Calculated properties

Compound, Case, Theory, Remark, Energy of the heaped or upright form less the flat-lying form [eV]
adsorbed Mo cluster of 4 atoms on alpha-cristobalite SiO₂ (101) having 4.9 Si-H sites per nm², "adsorption only, no surface reaction", r²SCAN+rVV10, "this method missed its lab check; rests on an intact structure that is metastable against reacting with the surface; the flat form may be barely stable, or a saddle; the heaped form may be barely stable, or a saddle; the flat form isn't level", -1.10
cluster of 3 Al atoms on adsorbate-free Ge(100) in the p(2×2) buckled-dimer reconstruction, "adsorption only, no surface reaction", PBEsol, the same calculation in r2SCAN+rVV10 missed its lab check; may include a change of the surface itself, 1.64
Mn_5/h-BN monolayer, "adsorption only, no surface reaction", r²SCAN+rVV10, "this method missed its lab check; the flat form may be barely stable, or a saddle; its magnetic state differs between methods", -1.45
adsorbed zinc cluster of 4 atoms on clean α-Al₂O₃(0001), "adsorption only, no surface reaction", r²SCAN+rVV10, this method missed its lab check; the flat form isn't level, -0.07